Computed values

Q: What does r2SCAN give for CaLaAl$_3$O$_7$ (Cmm2, no. 35) (remark: signs depend on the cell's orientation)?
A: The piezo constant e15 is 0.26 C/m², the piezo constant e24 is -0.58 C/m², the piezo constant e31 is 0.01 C/m², the piezo constant e32 is 0.04 C/m² and the piezo constant e33 is 0.04 C/m².

Q: What does r²SCAN+U and HSE06 give for BaDyFe$_4$O$_7$ (P1, no. 1) (remark: signs depend on the cell's orientation)?
A: The piezo constant e21 is 0.53 C/m², the piezo constant e22 is -0.17 C/m², the piezo constant e23 is 0.66 C/m², the piezo constant e24 is -0.99 C/m², the piezo constant e25 is -0.72 C/m² and the piezo constant e26 is -0.14 C/m².